Computed values

r2SCAN molecular dynamics run on fluorinated MgO(111), with 13.1 bridging F per nm², recoil ejection of MgF from the surface, kick along the outward normal to the group MgF as a whole with ligands that it shared with its neighbours, which has 3 Mg-O, 2 Mg-F and 2 F-Mg bonds to the surface and whose Mg lies 0.96 Å below the highest atom, 0.91 nm² cell at 0 K, one trajectory after a recoil of 14.01 eV finished: kinetic energy of the MgF along the normal (at 6.94 fs) = 12.55 eV, kinetic energy of the MgF along the normal (at 14.3 fs) = 10.62 eV, kinetic energy of the MgF along the normal (at 21.82 fs) = 9.54 eV, kinetic energy of the MgF along the normal (at 29.54 fs) = 8.53 eV, kinetic energy of the MgF along the normal (at 37.98 fs) = 7.42 eV, kinetic energy of the MgF along the normal (at 47.43 fs) = 6.19 eV